Computed values

1. α-cristobalite SiO2(101) surface with 4.9 single silanol groups per nm², band of the O-H stretch of hydrogen-bonded OH bonded to Si (2 modes per cell) at the reacting site before the step Hf-O-H* + ZrCl4 → Hf-O-ZrCl3* + HCl (earlier: HfCl4 binds at O-H and loses Cl as HCl, then H2O replaces the grafted group's Cl with OH, releasing HCl (three times)), 1.6 nm² cell: r²SCAN+rVV10 (remark: such values missed their lab check in r2SCAN+rVV10) position of the band's lowest-lying mode in the harmonic approximation 3330 1/cm, highest harmonic frequency in the band 3359 1/cm, ω_harm for an E-field along the surface normal 3355 1/cm, band position (harmonic, electric vector parallel to the surface) 3336 1/cm
2. otherwise H-terminated Si(110), band of the bend of SiH bonded to Ge and two Si (2 modes per cell) at the reacting site before the step SiH4(g) → SiH3* + H* (at two bonded surface atoms (bare Ge and bare Ge)), 1.3 nm² cell: r²SCAN+rVV10 position of the band's lowest-lying mode in the harmonic approximation 609 1/cm, highest harmonic frequency in the band 639 1/cm